Calculated properties

r2SCAN+rVV10//rev-vdW-DF2 run on SiCl4 adsorbed on Si-terminated MnP-type RhSi(011) (axes b < a < c) precovered with 3.8 CH2CHCH2 per nm², lateral cell area: 1.58 nm² (remark: the same calculation in rev-vdW-DF2 missed its lab check on clean surfaces; the layer rearranges into a lower form than its reference) finished: adsorption energy E_ads (negative = bound) = -0.39 eV, ΔE_ads relative to the clean surface (positive = weaker adsorption) = 0.12 eV
ωB97X-D3(BJ) run on product complex of the gas-phase ligand exchange Hf(N(CH3)2)4 + SiH2I2 → Hf(N(CH3)2)3I + SiH2IN(CH3)2, in the singlet electronic state finished: scissile Hf–N bond distance = 2.43 Å, Mayer bond order of the reaction's scissile Hf–N bond = 0.37, scissile Si–I bond distance = 4.36 Å, Mayer bond order of the reaction's scissile Si–I bond = 0.00, hafnium–iodine distance for the bond that the reaction forms = 2.74 Å, bond order (Mayer) of the Hf–I bond formed on going from reactants to products = 1.12
r2SCAN meta-GGA run on carbon substituted for nitrogen at the (11-21) twin boundary in WC-structured TaN, substitutional at the most open N site, one solute per 0.66 nm² (remark: not checked against measurements) finished: segregation energy E_seg (zero: solute substituting in bulk TaN, negative: bound) = -0.08 eV
HSE06 hybrid DFT run on alpha-Al2O3, oxygen self-interstitial paired with a hafnium-on-aluminum substitution (O_i–Hf_Al), charge +2, spin 1/2, about C1 symmetry, nucleus: Hf with 7 O at 1.98 to 2.45 Å, part of the defect, 2.45 Å from the atom with the most spin (remark: the isotropic part lacks core polarization) finished: ¹⁷⁷Hf principal hyperfine coupling constant (smallest in magnitude) = -3.17 MHz, ¹⁷⁷Hf A-tensor eigenvalue of intermediate magnitude = -3.41 MHz, largest-magnitude principal value of the ¹⁷⁷Hf hyperfine tensor = -4.17 MHz
r2SCAN on r2SCAN+rVV10 geometries run on freestanding (101)-oriented HfO2 thin film 6 cation layers thick, cut from the ferroelectric orthorhombic Pca2_1 phase, polar c axis, 36 Å² surface cell with 3 H2O adsorbed per face and 1 H⁺ moved from the P+ face to the P− face (remark: not checked against measurements; the bare film is only metastable) finished: E_ads(H2O) per cell vs. the bare slab (negative = favourable) = -10.132 eV
G0W0@ωB97X-D3(BJ)//ωB97X-D3(BJ) run on gaseous Al(iPr)Cl2, name: dichloro(isopropyl)aluminium finished: binding energy of occupied level 1, counted from the highest, with levels of like energy grouped = 10.3 eV
LAK run on Y_Hf defect in a Mo(110)/monoclinic HfO2(010)/Mo(110) capacitor (O excess of 5.6 nm⁻²), 7-fold O-coordinated site in m-HfO2, 10.5 Å from the electrode's outermost plane at interface 2, 9.4×10¹³ cm⁻² (remark: one site in one model; not checked against measurements) finished: formation enthalpy at the electrode's Fermi level, hcp yttrium and hcp hafnium references = -0.03 eV
DD-RSH-CAM run on luzonite Ga3AlAs4 (P-43m), Br on As's site, an ordered alloy finished: transition level (+2/0) above E_v = 1.48 eV, transition level (+2/0) below E_c = 0.41 eV